Simulation summary

formula, symmetry, method, remark, calculated band gap [eV], lab value
AgHg₂O₂(NO₃), #62, HSE06 hybrid DFT, -, 2.0, -
Ba₄Pd₂Au, #122, r2SCAN meta-GGA, -, 0.0, -
In₂Sn₂S₅, #12, HSE06 hybrid DFT, -, 0.8, -
MnGe2Se4, R-3m, HSE06 hybrid DFT, -, 0.0, -
Rb₃CeHo₂S₆, #12, HSE06 hybrid DFT, 4f levels left out, 2.9, -
SrCaHgPb, #216, HSE06 hybrid DFT, -, 0.3, -
Zr₄Ti₂Ga₃N₃, #15, r2SCAN meta-GGA, -, 0.0, -
TlSbBr₆, #15, r²SCAN+rVV10, -, 1.1, -
NiPd8Pt2, C2/m, r2SCAN meta-GGA, -, 0.0, -
La6TeO12, R-3, GW (G0W0@r²SCAN), -, 5.2, -
LiAgCuBr4, Imma, HSE06 hybrid DFT, -, 1.2, -
inverse weberite ZnFeF₅·2H₂O, -, HSE06 hybrid DFT, -, 4.7, -
C17H15CdNO6, C2/c, HSE06 hybrid DFT, -, 4.3, -
Cs₃TlMo₂O₈, #164, HSE06 hybrid DFT, -, 5.1, -
LaCeCu₂O₂Se₂, #99, HSE06 hybrid DFT, -, 2.6, -
Ca2SeF2, I4/mmm, HSE06 hybrid DFT, -, 3.7, -
CeI₂F, #194, HSE06 hybrid DFT, -, 3.6, -
oldhamite (calcium sulfide), -, HSE06 hybrid DFT, -, 3.4, band gap 4.41 eV
Rb₃PrNd₂Te₆, #12, HSE06 hybrid DFT, 4f levels left out, 1.9, -
ScTi₃Pd₁₂, #123, r2SCAN meta-GGA, -, 0.0, -
perovskite manganese titanate, -, HSE06 hybrid DFT, -, 2.9, -
YCr₄Cm₃O₁₂, #6, HSE06 hybrid DFT, -, 4.3, -
C12H16Cu3N16O2, C2/m, HSE06 hybrid DFT, -, 2.5, -
C₁₀H₁₈Cu₃N₄O₁₆P₄, #2, r²SCAN+rVV10, -, 1.7, -